Computed values

- BiSeBr (P2₁/m): PET-OMat-S+D3(BJ) (machine-learned potential) atomic volume 31.5 Å3/atom
- Zr2N2Te (P63/mmc): DFT-r2SCAN atomic volume 16.7 Å3/atom
- BaGe₂O₅ (C2/c): DFT-r2SCAN atomic volume 13.0 Å3/atom
- beta-Nb₂N: DFT-PBEsol atomic volume 13.2 Å3/atom
- AgZn₂AlS₄ (I4̄2m): PET-MAD-S 1.6+D3(BJ) (machine-learned potential) atomic volume 20.1 Å3/atom
- NbNi4Ga (C2/m): DFT-r2SCAN atomic volume 12.2 Å3/atom
- ordered Mg₀.₅Hg₀.₂₅Zn₀.₂₅S (P3m1), at 4 GPa: HISS atomic volume 21.3 Å3/atom
- Rh2CuGe (Fm-3m): rev-vdW-DF2 atomic volume 13.5 Å3/atom
- AlB₂N₃ (Cm): DFT (LDA) atomic volume 8.4 Å3/atom
- ZrTiAg (P4/mmm): r2SCAN+SOC atomic volume 19.2 Å3/atom
- V2Ru (P-3m1): WC atomic volume 13.1 Å3/atom
- MgSc2CSb (P4/mmm): DFT-PBEsol atomic volume 17.6 Å3/atom
- CaLaZnIn (F4̄3m): DFT-r2SCAN atomic volume 27.9 Å3/atom
- Li₂SiS₃ (Cmc2₁), at 6 GPa: DFT-HSE06 atomic volume 17.4 Å3/atom
- Cs₂SrPbCl₆ (Fm3̄m): PET-MAD-S 1.6+D3(BJ) (machine-learned potential) atomic volume 36.0 Å3/atom
- ordered Mg₀.₅Cd₀.₂₅Zn₀.₂₅Se₀.₅S₀.₅ (C2): r2SCAN+D3(BJ) atomic volume 23.8 Å3/atom